Calculated properties

| Compound | Symmetry | System | Method | Result | observed |
|---|---|---|---|---|---|
| rhombohedral Ta$_{2}$CAl | R$\bar{3}$m, No. 166 | - | PET-MAD-S 1.6 (machine-learned potential) | lowest Γ-point phonon frequency excluding acoustic modes (imaginary reported as negative) 125.8 cm⁻¹ | - |
| δ-Al$_{3}$Ni$_{2}$ | - | - | PET-OMat-S (machine-learned potential) | lowest Γ-point phonon frequency excluding acoustic modes (imaginary reported as negative) 193.1 cm⁻¹ | - |
| orthorhombic Ni$_{5}$PdFeMn | Pmm2, No. 25 | - | PET-OMat-S (machine-learned potential) | lowest Γ-point phonon frequency excluding acoustic modes (imaginary reported as negative) 130.6 cm⁻¹ | - |
| rutile GeO$_{2}$ | - | uniaxial [110] strain of +0.75% | PET-OMat-S (machine-learned potential) | lowest Γ-point phonon frequency excluding acoustic modes (imaginary reported as negative) 99.48 cm⁻¹ | - |
| Ta2HfSi6 | C222 | - | PET-OMAD-S (machine-learned potential) | lowest Γ-point phonon frequency excluding acoustic modes (imaginary reported as negative) 102.6 cm⁻¹ | - |
| tetragonal Co$_{2}$RhNb | P4/mmm, No. 123 | - | DFT-PBEsol | lowest Γ-point phonon frequency excluding acoustic modes (imaginary reported as negative) 158.8 cm⁻¹ | - |
| hcp Mg | P63/mmc | +3% biaxial strain in the (10-10) plane, other dimensions held | MEAM (force field) | lowest Γ-point phonon frequency excluding acoustic modes (imaginary reported as negative) 125.8 cm⁻¹ | - |
| AlB2 | P6/mmm | - | DFT-PBEsol | lowest Γ-point phonon frequency excluding acoustic modes (imaginary reported as negative) 300.6 cm⁻¹ | - |
| monoclinic TiZrHf$_{2}$S$_{8}$ | P2/m, No. 10 | - | r2SCAN+rVV10 | lowest Γ-point phonon frequency excluding acoustic modes (imaginary reported as negative) 36.18 cm⁻¹ | - |
| rutile MgF2 | P42/mnm | - | PBEsol+D3(BJ)-ATM | lowest Γ-point phonon frequency excluding acoustic modes (imaginary reported as negative) 76.96 cm⁻¹; direction-averaged optical dielectric constant 2.043 | electronic permittivity 1.91 (rutile) |
| orthorhombic GaInPAs | Pmm2, No. 25 | ε$_{biax}$ = -1% in the (100) plane | DFT-PBE | lowest Γ-point phonon frequency excluding acoustic modes (imaginary reported as negative) 66.57 cm⁻¹ | - |
| AlN | - | sheet, -0.8% biaxial strain in its plane | PET-OMat-S (machine-learned potential) | lowest Γ-point phonon frequency excluding acoustic modes (imaginary reported as negative) 369.4 cm⁻¹ | - |